Computed values

Formula, Space group, Method, Remark, Net magnetic moment [μB per atom]
Hf6HgZn2C4Bi, P2_1/m, DFT (r2SCAN), -, 0.00
Li3Ag4Cd6In7S20, I-4, DFT (r2SCAN), -, 0.00
PbZr3N2, P-6m2, DFT (r2SCAN), -, 0.00
MgHg4SeS4, P1, r2SCAN+rVV10, -, 0.00
K4CuCl5, P2_1/m, DFT (r2SCAN), -, 0.00
CuNb2O6, P21/c, hybrid DFT (HSE06), -, 0.00
PrB2C2, P4/mbm, DFT (r2SCAN), 4f moments left out, 0.00
CsTi10Ge10Sb10, I4/mmm, r2SCAN+rVV10, -, 0.00
Be4WN4, P3m1, DFT (r2SCAN), -, 0.00
Hf8Tl2Al2N5, P-3m1, DFT (PBEsol), -, 0.00
TaPdAg, P4/nmm, DFT (r2SCAN), -, 0.00
Ru2AlSi2, P4/mmm, DFT (r2SCAN), -, 0.00
Ti18Al5Sn7N9, Cm, DFT (PBEsol), -, 0.00
cadmium orthosilicate, R-3, r2SCAN+rVV10, -, 0.00
SrYGa2As3, P3m1, DFT (r2SCAN), -, 0.00
cobalt phosphoselenide, Pbca, r2SCAN+rVV10, -, 0.00